Computed values

[r2SCAN+U] Cr₃(P₂O₇)₂ (space group #2): elastic shear modulus = 63 GPa, elastic modulus = 154 GPa
[r²SCAN] Tm₂Au₂In (space group #127): D_calc = 12.58 g/cm3, E_compound − E_competing phases = -24 meV per atom, density of states at the Fermi level = 0.48 per eV per atom
[r²SCAN] Ga₃AlN₄ (space group #8): magnetic moment = 0.0 μB per atom
[r2SCAN+U] NiGeO3 (space group C2/c): E_f = -1.7 eV per atom
[G0W0 from r2SCAN, with spin-orbit coupling where it matters, at 300 K] 4H-silicon carbide (space group #186): G0W0 hole density-of-states effective mass = 2.00 mₑ
[r²SCAN] MnCoAs (space group #216): max. atomic moment = 3.45 Bohr magnetons, saturation magnetic polarisation Js = 0.82 T, abs((N_↑ − N_↓)/(N_↑ + N_↓)) at EF = 98 %, ferromagnetic stabilization energy relative to the lowest competing magnetic order = 106 meV per magnetic atom
[strained cells' stresses (r2SCAN+rVV10)] Ba₂AuP (space group #225), temperature: 600, carriers: holes, doping: 19: longitudinal modulus CL as entered in AMSET = 78 GPa
[r²SCAN] Y₆MgNi₂ (space group #71): magnetic moment = 0.0 μB per atom